First-principles data

Within optB86b-vdW, rhombohedral Ge2Te5 (R-3m, #166) is found to have a total magnetic moment per atom of 0.00 Bohr magnetons per atom.
Hf5CuSn3 (P63/mcm) was studied in DFT-r2SCAN, where its total magnetic moment per atom equals 0.00 Bohr magnetons per atom.
Ge2SeS (P21/m) was studied in optB86b-vdW, where its total magnetic moment per atom equals 0.00 Bohr magnetons per atom.
Within DFT-PBEsol, orthorhombic Ba2AgN (Cmcm, #63) is found to have a total magnetic moment per atom of 0.00 Bohr magnetons per atom.
tetragonal Pb2MoO4 (P-42_1c, #114) was studied in r²SCAN+U, where its total magnetic moment per atom equals 0.00 Bohr magnetons per atom.
Within DFT-r2SCAN, trigonal Sc3Al17N17 (P3m1, #156) is found to have a total magnetic moment per atom of 0.00 Bohr magnetons per atom.
Within DFT-r2SCAN, tetragonal PbLa10S16 (P-4, #81) is found to have a total magnetic moment per atom of 0.00 Bohr magnetons per atom.
Within DFT-HSE06, CaPb2SnTe4 (R-3m) is found to have a total magnetic moment per atom of 0.00 Bohr magnetons per atom.
cubic CsAlO2 (Fd-3m, #227) was studied in r²SCANh, where its total magnetic moment per atom equals 0.00 Bohr magnetons per atom.
Within r²SCAN+rVV10, tetragonal HfZrO4 (P-4m2, #115) is found to have a total magnetic moment per atom of 0.00 Bohr magnetons per atom.
Within DFT-r2SCAN, hexagonal Mg2Ti3AlB12 (P6/mmm, #191) is found to have a total magnetic moment per atom of 0.00 Bohr magnetons per atom.
Within DFT-r2SCAN, rhombohedral Y2Zn15Ga2 (R-3m, #166) is found to have a total magnetic moment per atom of 0.00 Bohr magnetons per atom.